[DFT (r2SCAN)] CaTaN2 (calcium tantalum nitride) in No. 166 (remark: without LO-TO splitting): highest optical phonon frequency at Γ = 630 1/cm
[DFT (r2SCAN)] Ta3W2Ni intermetallic in No. 123 (remark: without LO-TO splitting): highest optical phonon frequency at Γ = 199 1/cm
[MACE-MPA-0 (machine-learned potential)] LaSc3S4 (lanthanum scandium sulfide) in No. 221, (001)-plane biaxial strain: -1.5%: volume per atom = 19.7 Å^3/atom
[DFT (r2SCAN)] Sc3Zr2TiCo6 intermetallic in No. 65 (remark: doubtful): electronic DOS in a window of about ±0.4 eV centered on the Fermi energy = 0.413 states/eV per atom, spin polarization ratio near the Fermi energy = 49.12 %, maximum zone-centre vibrational frequency of the computational cell = 286.9 1/cm, largest on-site spin moment = 1.280 μ_B, ΔE_mix vs. P4/mmm ScTiCo2 and P4/mmm ScZrCo2 = 10.56 meV/atom
[MS-PBEl] Mo2TiSi3 in Amm2, -1.5% uniaxial strain along [010]: electronic DOS in a window of about ±0.2 eV centered on the Fermi energy = 0.141 states/eV per atom, energy difference ΔE with respect to the unstrained lattice = 3.423 meV/atom, σ (uniaxial, tension positive) = -5.008 GPa
[PBEsol+DMFT] Co7Al in Fm-3m, +1.5% uniaxial strain along [001], other dimensions held: maximum long-time d-shell magnetic moment in the paramagnetic phase = 0.784 μ_B, largest instantaneous d-shell moment m_inst = 1.661 μ_B, quasiparticle mass renormalization = 2.151
[DFT (PBEsol)] ordered Ba0.2Sr0.4Ca0.4O in No. 12: ε_s = 30.9
[DFT (r2SCAN)] SrZnSi (strontium zinc silicide) in No. 194: electronic DOS in a window of about ±0.2 eV centered on the Fermi energy = 0.178 states/eV per atom
[r2SCAN+rVV10] HfSeTe in No. 156, external pressure of 1.5 GPa: softest optical mode frequency at q = 0 (negative if unstable) = 95.63 1/cm
[DFT (PBEsol)] RbAlPH in No. 186: elastic stiffness constant C33 = 56.86 GPa, elastic stiffness constant C44 = 25.60 GPa, isotropic Poisson ratio (VRH) = 0.236, longitudinal acoustic velocity (polycrystalline average) = 5.181 km s⁻¹, transverse elastic wave velocity in the polycrystal = 3.046 km s⁻¹, θ_D from elastic constants = 362.6 K
[vdW-DF-C09] Ca2IrH5 (calcium iridium hydride) in No. 107: volume per atom = 11.4 Å^3/atom
[DFT (r2SCAN)] ordered In0.5Al0.5S in No. 140: volume per atom = 22.8 Å^3/atom
[DFT (r2SCAN)] Mg4TaNbN6 in Cm, at 2.5 GPa: ε_s = 36.6
[r2SCAN+D4] Li2CaOSe in No. 123: calculated energy band gap = 3.03 eV
[HISS] Ca3LaFe4C4 in I4mm, -1.5% biaxial strain in the (100) plane, other dimensions held: calculated energy band gap = 0.00 eV
[PBEsol+DMFT] PtMn intermetallic in No. 221, cell parameters taken from NiMn: maximum long-time d-shell magnetic moment in the paramagnetic phase = 3.564 μ_B, largest instantaneous d-shell moment m_inst = 3.714 μ_B